compound	symmetry	system	theory	remark	top optical phonon [cm⁻¹]
NiAs-type NiTe	P63/mmc	-	PW91	without LO-TO splitting	185
HgPdO$_2$	Pmna	-	DFT (PBE)	without LO-TO splitting	553
BaSnS$_2$	P2$_1$/c	+2% uniaxial strain along [010], other dimensions held	DFT (PBEsol)	without LO-TO splitting	274
Sn2Ti2S7Se	P3m1	-	PET-OMat-S+D3(BJ) (machine-learned potential)	without LO-TO splitting	371